Computed values

We ran r2SCAN ΔSCF on an In atom (neighbours O at 2.13, 2.13, 2.24, 2.30 and 2.37 Å; H at 1.88 Å; nearest metal In at 3.15 Å; 1.88 Å from the defect) at an O vacancy holding one H (charge +1; as H on metal; the missing O was bonded to 2 In and 1 Ga; nearest metals In at 1.8 Å, In at 2.0 Å, Ga at 2.8 Å, In at 3.6 Å and Ga at 3.7 Å) in amorphous indium gallium oxide with an atomic In:Ga ratio of 1:1 (remark: not checked against measurements; a learned potential made the glass; includes a lasting rearrangement of the glass; without the cell's charged background, about 0.2 eV higher per unit of positive charge) and found that its core-level In 3d binding-energy shift (relative to its element's mean in the defect-free film) is -0.15 eV. When the Cu_Ru defect 3.0 Å below the Ru(10-10) surface is calculated with rev-vdW-DF2, the height of Cu above the clean surface's top atoms is -3.04 Å, the displacement of Cu from the lattice site is 0.04 Å, the distance from Cu to the nearest Ru is 2.65 Å, the Bader charge of Cu is 0.09 e and the largest displacement of a host atom is 0.03 Å. When the reaction Ni(Cp)* → Ni(cyclo[CCHCHCHCH])* + H* on Al/Ni-terminated NiAl(110) precovered with 3.2 I per nm² (supercell area of 0.94 nm²) is calculated with harmonic transition-state theory on r2SCAN+rVV10//rev-vdW-DF2 (remark: the same calculation in rev-vdW-DF2 missed its lab check on clean surfaces' barriers; the barrier may be too high, as the path starts above the reactants' lowest state), the log10 of the forward rate constant in s⁻¹ (200 °C) is -7.0, the log10 of the forward rate constant in s⁻¹ (300 °C) is -3.6, the log10 of the forward rate constant in s⁻¹ (400 °C) is -1.1 and the log10 of the backward rate constant in s⁻¹ (300 °C, per site at unit coverages) is 3.8. We ran r2SCAN ΔSCF on r2SCAN+rVV10 geometries on a surface Mg atom (bonded to 5 O, and to O of the adsorbate; 0.1 Å above the adsorbate-free surface's top heavy atom; one of 2 alike) beside reacted acetic acid (split into C2H3O2 (on Mg) and H (on O)) on bare MgO(100) (coverage 0.71 per nm²) (remark: other products may be lower) and found that its core-level Mg 2p3/2 binding-energy shift (relative to the substrate's own line) is 0.64 eV, its initial-state part of the Mg 2p3/2 shift (relative to the substrate's own line) is 0.38 eV and its final-state (screening) part of the Mg 2p3/2 shift (relative to the substrate's own line) is 0.26 eV.